First-principles data

1. NaMg2TcN4 (Pmn21): r2SCAN with independent particles and HSE06's gap, where absorption reaches 1 per μm E(α = 1 μm⁻¹) 3.09 eV
2. Ag3I5 (C2): r2SCAN+rVV10 with independent particles and HSE06's gap, where absorption reaches 1 per μm E(α = 1 μm⁻¹) 1.99 eV
3. CsGeSiH (P3m1): r2SCAN with independent particles and r2SCAN's gap, where absorption reaches 1 per μm E(α = 1 μm⁻¹) 1.62 eV
4. baddeleyite-type NbON (P21/c): r2SCAN with independent particles and HSE06's gap, where absorption reaches 1 per μm (remark: by direct transitions alone, 0.27 eV above the indirect gap) E(α = 1 μm⁻¹) 3.03 eV
5. strontium zincate (Pnma): r2SCAN with independent particles and HSE06's gap, where absorption reaches 1 per μm E(α = 1 μm⁻¹) 3.90 eV
6. Be10P2Se7 (I-4m2): r2SCAN+rVV10 with independent particles and HSE06's gap, where absorption reaches 1 per μm (remark: 1.00 eV above the gap) E(α = 1 μm⁻¹) 3.12 eV
7. SrCa2Mg6N6 (P-31m): r2SCAN with independent particles and HSE06's gap, where absorption reaches 1 per μm E(α = 1 μm⁻¹) 3.15 eV
8. WO3 (P4/nmm): an independent-particle absorption spectrum (r2SCAN+D4, shifted to HSE06's gap) E(α = 1 μm⁻¹) 2.86 eV, ion-clamped dielectric constant within the independent-particle approximation (IPA) 5.47, IPA birefringence Δn(0) in the static limit 0.219, independent-particle refractive index in the long-wavelength limit 2.34, calculated blueshift of the optical absorption onset from the electronic band gap 1.12 eV [measured: WO3 (P21/c): electronic permittivity 5 (300 K), size of the birefringence 0.42 (single crystal, 298 K, maximum birefringence, modified Chaulnes method), refractive index 2.5 (single crystal, 298 K, mean of principal indices, modified Chaulnes method)]